- BaLaTe2 (R-3m): r2SCAN+rVV10 atomic volume 38 Å3/atom